Calculated properties

According to DFT-LDA, a sheet of Ca<sub>2</sub>PbI<sub>6</sub> (P-31m, no. 162) (1 layer) has an effective mass of electrons of 0.77 m0.